DFT results

A Zn atom (bonded to 5 O at 1.98 to 2.35 Å) in amorphous form of InGaZnO₄ (sample 1, generated by quenching, no defect introduced) was studied in r²SCAN (remark: such values missed their lab check; a learned potential made the glass), where its C_Q(⁶⁷Zn) equals 16.5 MHz and its EFG asymmetry parameter η equals 0.10.
Within r²SCAN, an In atom (bonded to 5 O; 3.12 Å from the defect) at interstitial H (charge +1; as a hydroxyl; nearest metals In at 2.6 Å, In at 2.6 Å, In at 2.7 Å, In at 3.1 Å and In at 3.3 Å) in amorphous multicomponent oxide with In, Ga and Zn cations in a mole ratio of 3:1:2 (remark: not checked against measurements; a learned potential made the glass; without the cell's charged background, about 0.2 eV higher per unit of positive charge; with the core hole its sign may differ) is found to have an In 1s XPS binding energy shift (initial-state approximation) referenced to the mean of all In sites in the defect-free film of 0.17 eV and an In 1s binding energy shift in the initial-state approximation, relative to the same atom without the defect of -0.01 eV.
Within transition-state theory on ωB97M-V//r2SCAN+rVV10, the reaction O-H* + Ru(PhEt)(Et-chd) → O-Ru(PhEt)(Et-chd·H)* (Ru(PhEt)(Et-chd) = (1-ethyl-1,4-cyclohexadiene)(ethylbenzene)ruthenium) on amorphous SiO₂ surface with an OH density of 4.1 nm⁻² (10 Pa gas pressure, 1.45 nm² cell) (remark: r2SCAN+rVV10 missed its lab check on sticking probabilities; a higher saddle may lie on the way; a lower path may exist; an approximate top, which may be no true saddle; one patch of a glass that a learned potential made; the slab has a lower form) is found to have a log10 of the backward rate constant (s⁻¹) at 250 °C of 8.2.
Within transition-state theory on rev-vdW-DF2 with r2SCAN+rVV10's prefactor, a single adatom of Si on a one-layer-thick MoS₂ sheet (remark: the same calculation in r2SCAN+rVV10 missed its lab check on barriers; the search for paths was incomplete; a saddle lies slightly off the traced path; assumes that the spin changes freely along the path; functionals disagree on its spin) is found to have a single-path hopping rate in the most favorable direction at 25 °C of 4.3e+08 s⁻¹, a single-path hopping rate in the most favorable direction at 100 °C of 2.1e+09 s⁻¹, a single-path hopping rate in the most favorable direction at 250 °C of 1.3e+10 s⁻¹ and a single-path hopping rate in the most favorable direction at 400 °C of 3.4e+10 s⁻¹.
The etch step *HfF + HF(g) → *HfF-F + H (on 1 O) (HF splitting its H-F bond; once the site has reacted with 1 HF) on clean monoclinic HfO₂(001) surface (1.06 nm^2 surface supercell) was studied in RPBE//r2SCAN+rVV10 (remark: not checked against measurements; the surface is metastable, as it has a lower form), where its adsorption energy of the unreacted molecule (negative = exothermic) equals -0.18 eV and its ΔE from the separated reactants to the product equals -1.70 eV.
The reaction Al(HCOO)3* + 3 H* (on O) → Al vacancy holding 3 H + Al(HCOO)3(g) at a top Al atom (originally bonded to 3 O) on bare amorphous Al2O3 (1.11 nm² cell) was studied in r2SCAN+rVV10 (remark: not checked against measurements; one patch of a glass that a learned potential made), where its ΔE_des of the etch product equals 4.19 eV.
The reaction N-SiH2(NEt2)* + NH3 → N-SiH2(NH2)* + HNEt2 (co-reactant's ligand exchange; following N-H* + SiH2(NEt2)2 → N-SiH2(NEt2)* + HNEt2; the grafted Si is bonded to one NH of the surface) on β-phase Si₃N₄(0001) with surface group densities of 6.0 nm⁻² (NH₂) and 6.0 nm⁻² (NH) (periodic surface cell, 1.50 nm²) was studied in transition-state theory on HSE06-D3(BJ)//r2SCAN+rVV10 (remark: r2SCAN+rVV10 missed its lab check on barriers), where its lg(r/s⁻¹) per free surface site, gas → TS, 1 Torr, 100 °C equals -13.3, its lg(r/s⁻¹) per free surface site, gas → TS, 1 Torr, 200 °C equals -10.1, its lg(r/s⁻¹) per free surface site, gas → TS, 1 Torr, 300 °C equals -8.0, its lg(r/s⁻¹) per free surface site, gas → TS, 1 Torr, 400 °C equals -6.6, its log₁₀ of the first-order rate constant for reaction from the adsorbed state, in s⁻¹, at 100 °C equals -6.1 and its log₁₀ of the first-order rate constant for reaction from the adsorbed state, in s⁻¹, at 200 °C equals -2.3.
Within r2SCAN+rVV10//rev-vdW-DF2, cyclo[CCCH₂CH₂CCCH₂CH]* + O* → cyclo[CCCH₂CH₂CCCHCH]* + OH* on Ru(0001) (remark: the same calculation in rev-vdW-DF2 missed its lab check) is found to have an ETS − EIS, with the reactants adsorbed separately as the initial state of 1.73 eV.
SiF₄ on the bare p(2×2)-reconstructed Si(100) surface with buckled dimers (coverage 0.85 per nm², reacted: split into SiF3 (on Si) and F (on Si), 1 Si-F bond opened) was studied in rev-vdW-DF2//r2SCAN+rVV10 (remark: the same calculation in r2SCAN+rVV10 missed its lab check; other products may be lower), where its adsorption energy of the reacted state relative to the gas-phase molecule (negative if exothermic) equals -1.68 eV.
Within r2SCAN+rVV10//rev-vdW-DF2, the surface reaction CH₃CH₂C(O)CHCCC* + O* ⟶ CH₃CHC(O)CHCCC* + OH* on the Ir(211) slab (remark: the same calculation in rev-vdW-DF2 missed its lab check) is found to have an ETS − EIS, with the reactants adsorbed separately as the initial state of 1.56 eV.
Within r²SCAN, a Si dangling bond (backed by three C) near the interface of Al2O3 on 4H-SiC(0001) (0.9 Å into the 4H-SiC from interface 1, the Si face, (0001), of 4H-SiC against Al2O3, Fermi level at the VBM of 4H-SiC, against H2 molecules) (remark: one site in one model; not checked against measurements) is found to have a formation energy of the charge state +1 defect from the hydrogen-passivated site of 0.29 eV, a formation energy of the charge state 0 defect from the hydrogen-passivated site of 1.43 eV and a formation energy of the charge state -1 defect from the hydrogen-passivated site of 3.56 eV.
An O atom (bonded to 3 Si at 1.74 to 1.80 Å; 0.1 Å from the defect's centre; 3.0 Å into the amorphous Si4O5N2 from the interface) at an N vacancy (charge +1; 3.0 Å into the amorphous Si4O5N2 from the interface) in a stack of Si₄O₅N₂/Si(001) was studied in PBEsol ΔSCF on HSE06 geometries (remark: atoms' shifts narrowly missed their lab check; one small model of the interface; atoms move off their sites), where its O 1s XPS peak shift toward higher binding energy from the average position inside the amorphous Si₄O₅N₂ before the defect is introduced equals 2.04 eV, its ΔE_init(O 1s) relative to the mean binding energy inside defect-free a-Si₄O₅N₂ equals 2.57 eV and its final-state relaxation component of the oxygen 1s photoemission shift from the average line inside the amorphous Si₄O₅N₂ before the defect is introduced equals -0.53 eV.
Within r²SCAN, a Zn atom (bonded to 4 O; 2.71 Å from the defect) at interstitial H (charge -1; as a hydroxyl; nearest metals Ga at 2.4 Å, Zn at 2.7 Å, Ga at 2.8 Å, Zn at 2.8 Å and Zn at 3.0 Å) in amorphous multicomponent oxide with In, Ga and Zn cations in a mole ratio of 3:1:1 (remark: not checked against measurements; a learned potential made the glass; it may ionize in a larger cell; metals trap two of the electrons, and in HSE06 such forms are almost never as stable as charge +1; includes a lasting rearrangement of the glass; without the cell's charged background, about 0.2 eV higher per unit of positive charge; with the core hole its sign may differ) is found to have a Zn 1s XPS binding energy shift (initial-state approximation) referenced to the mean of all Zn sites in the defect-free film of 0.23 eV and a Zn 1s binding energy shift in the initial-state approximation, relative to the same atom without the defect of 0.38 eV.
Within rev-vdW-DF2, CH₃NCH₂_ads on nickel (111) (remark: this method missed its lab check) is found to have an Ead (negative = bound) of -1.33 eV and an E_form (ref. CH₄(g), NH₃(g), H₂(g)) of 1.77 eV.
Within RPBE//rev-vdW-DF2, the surface step NH₃* + Cl* → NH₂* + HCl* on an Rh(111) slab carrying 4.0 preadsorbed Cl atoms per nm² (cell cross-section 1.01 nm^2) (remark: only an estimate, as no saddle converged) is found to have an ETS − EIS, with the reactants adsorbed separately as the initial state of 1.66 eV.
gaseous Zr(SH)3 (name: tris(sulfanyl)zirconium) was studied in r2SCAN-D4//ωB97X-D3(BJ) (remark: not checked against measurements), where its IP_vert equals 7.30 eV, its adiabatic ionisation energy equals 6.93 eV, its EA_v equals 1.01 eV, its adiabatic electron affinity (rearranged anion) equals 3.26 eV and its anion VDE (rearranged anion structure) equals 4.50 eV.
Within optB88-vdW//rev-vdW-DF2, CHC(CH)N* → CHCCH* + N* on Mo(111) (remark: not checked against measurements) is found to have an energy of reaction with all species adsorbed separately of -0.62 eV.
gaseous Te(OH)2 (name: dihydroxotellurium) was studied in ωB97M-V//ωB97X-D3(BJ), where its Te 5p AO contribution to the ionized MO (vertical ionization) equals 89 %, its O 2p AO contribution to the ionized MO (vertical ionization) equals 8 % and its RMS radius of the orbital vacated by vertical ionization equals 1.6 angstrom.
A P-for-O substitution (P_O) in bixbyite diindium trioxide (Ia3̄, No. 206) was studied in DD-RSH-CAM (remark: a further charge may be stable; this method missed its lab check), where its highest stable charge state equals 5 e and its q_min (lowest stable charge state) equals 0.00 e.
An O atom (bonded to 1 In and 2 Ga; 2.56 Å from the defect) at an O vacancy holding one H (charge -1; as H on metal; the missing O was bonded to 3 In; nearest metals In at 1.6 Å, In at 2.1 Å, Ga at 3.1 Å, In at 3.5 Å and In at 3.6 Å) in amorphous ternary oxide containing indium and gallium in a mole ratio of 1 to 1 was studied in r²SCAN (remark: not checked against measurements; a learned potential made the glass; it may ionize in a larger cell; metals trap two of the electrons, and in HSE06 such forms are almost never as stable as charge +1; without the cell's charged background, about 0.2 eV higher per unit of positive charge; with the core hole its sign may differ), where its O 1s XPS binding energy shift (initial-state approximation) referenced to the mean of all O sites in the defect-free film equals 0.35 eV and its O 1s binding energy shift in the initial-state approximation, relative to the same atom without the defect equals -0.03 eV.
One N2 molecule in amorphous sp² network of BN (at one cell's bottleneck, in a ring of 8 B and 8 N atoms, centred 2.1 Å from the nearest atom of the undisturbed glass, closest contact N to B 1.97 Å) was studied in r2SCAN+rVV10 (remark: the glass is a bond-switching model; for the intact gas, which may also react with the glass), where its jump distance equals 3.1 angstrom, its largest net atomic displacement in the glass network on barrier crossing equals 0.3 angstrom, its diffusion barrier of that individual hop from its less stable site, with coarser settings equals 0.01 eV and its single-hop migration barrier from the deeper site (coarser settings) equals 1.57 eV.
diffusion of the pair of substitutional Cu and a vacancy on Ti sites in bulk rock-salt TiN was studied in r²SCAN (remark: not checked against measurements), where its barrier to migration equals 2.91 eV.
the gas-phase dissociation CS⁻ → C⁻ + S was studied in ωB97M-V//ωB97X-D3(BJ) (remark: not checked against measurements), where its reaction energy for dissociation at 0 K equals 6.10 eV.
Within rev-vdW-DF2//r2SCAN+rVV10, CF₂ on fluorinated wurtzite ZnO(101̄0) with 11.9 F/nm² (not dissociated, surface concentration 0.75E14 cm-2) (remark: not checked against measurements; the surface is metastable, as it has a lower form; at best metastable, as a reacted form is lower in r2SCAN+rVV10; a bond of the surface opens) is found to have an energy of adsorption, negative when adsorption is favorable of -1.63 eV.
Within a collision-limit estimate on r2SCAN-D4//PBE0-D3(BJ), the gas-phase reaction Fe(acac)3 → Fe(acac)2 + acac (acac: acetylacetonato) (remark: not checked against measurements; a ground state's spin is unsure) is found to have an upper bound on log10(k∞/s⁻¹) at 200 °C of -5.5, an upper bound on log10(k∞/s⁻¹) at 300 °C of -1.0 and an upper bound on log10(k∞/s⁻¹) at 400 °C of 2.2.
An O atom (bonded to 1 In, 1 Ga and 1 Zn at 1.85 to 2.16 Å) in amorphous multicomponent oxide with In, Ga and Zn cations in a mole ratio of 4:2:3 (sample 5, generated by quenching, no defect introduced) was studied in LAK on r2SCAN geometries (remark: such values missed their lab check; a learned potential made the glass), where its ¹⁷O quadrupole coupling constant (C_Q) equals 4.32 MHz.
P42/nmc tetragonal ZrO₂, Ga on 12.5% of cation sites, compensating O vacancies on 3.12% of O sites (polar-phase (001) in-plane lattice, ε∥ = -2%, this phase in its lowest-energy epitaxial orientation, single quasirandom Zr₂₈Ga₄O₆₂ supercell) was studied in r2SCAN+rVV10 (remark: the tetragonal cell is distorted, and is tetragonal only on average), where its average Bader charge of Ga equals 1.98 e, its average Bader charge of Zr equals 2.69 e and its average Bader charge of O equals -1.34 e.
Within r2SCAN-D4//ωB97X-D3(BJ), the gas-phase dissociation GaMe2(NSi2H6) → GaMe(NSi2H6) + CH3 (remark: not checked against measurements) is found to have a bond dissociation energy (BDE) at 0 K of 2.99 eV.
the decomposition of chemisorbed or physisorbed SiFI₂ to surface-bound SiFI and I on Ni/Si-terminated NiSi(111) was studied in harmonic transition-state theory on optB88-vdW//rev-vdW-DF2 (remark: the same calculation in rev-vdW-DF2 missed its lab check on barriers), where its log10(kf/s⁻¹) at 200 °C equals 11.8, its log10(kf/s⁻¹) at 300 °C equals 12.0 and its log10(kf/s⁻¹) at 400 °C equals 12.1.
H at the coincidence interface of Cu(111) with bcc Ta(110) (one solute atom per 0.78 nm², matched at 14:10 surface cells, rotated by 10.2°, Ta strained by 3.1% and -2.7%) was studied in r²SCAN (remark: this method missed its lab check; an idealized interface, with no sites tried inside the Ta; the conductor would break within itself first), where its Δ(2γ_int) per solute atom in the Rice-Wang model, solute on the Cu fracture surface (negative = embrittling) equals 0.03 eV and its ΔW_sep (solute on the Cu fracture surface) equals 0.01 J/m².
Within harmonic transition-state theory on optB88-vdW//rev-vdW-DF2, the decomposition of chemisorbed or physisorbed HCN to surface-bound CH and N on Al/Co-terminated CoAl(110) (remark: the same calculation in rev-vdW-DF2 missed its lab check on barriers) is found to have a log10(kf/s⁻¹) at 200 °C of -2.9, a log10(kf/s⁻¹) at 300 °C of -0.1, a log10(kf/s⁻¹) at 400 °C of 1.9, a log₁₀(k_−1/s⁻¹), reverse step, per site with θ = 1 for each reacting adsorbate, T = 300 °C of -0.4 and a log10 of the reaction probability per incident gas molecule at 300 °C of 0.0.